r²SCAN+rVV10 run on orthorhombic ordered NiSe0.5S0.5 (Pbcm, #57) finished: magnetization M = 0.00 μB/atom
r²SCAN+U run on orthorhombic CrAlLi3O5 (Pna2_1, #33) (remark: the magnetic order is undecided) finished: magnetization M = 0.20 μB/atom
r²SCAN+rVV10 run on CoNi2P (I-4) finished: magnetization M = 0.00 μB/atom
DFT-r2SCAN run on orthorhombic Al2Mn3CrB4 (Pmm2, #25) finished: magnetization M = 0.00 μB/atom